Simulation summary

crystal & space group & case & method & result \\
\hline
Sc3InN4 & Pm-3m & on the lattice of Ti3InN4 & LDA & calculated electronic band gap 0.00 eV \\
Cd3ZnS3Se & Pm & +2.25% uniaxial strain along [010] & r²SCAN & direction-averaged hole mass m_h (harmonic mean) 0.424 m₀; E_strained − E_unstrained 1.878 meV atom⁻¹; stress along the uniaxial loading direction (positive for tension) 1.163 GPa \\